Ga<sub>4</sub>As<sub>3</sub>P (P-43m) was studied in GFN1-xTB (tight binding), where its V/N equals 23.6 Å3/atom.
CuRu<sub>3</sub>Cr<sub>2</sub> (P4/mmm) was studied in PBEsol, where its density equals 10.42 g/cm³, its mean nearest-neighbor separation equals 2.546 Å, its lattice parameter a equals 2.651 Å, its c-axis lattice parameter equals 10.67 Å and its ⟨d<sub>NN</sub>⟩ (Ru site, 12-fold coordination) equals 2.607 Å.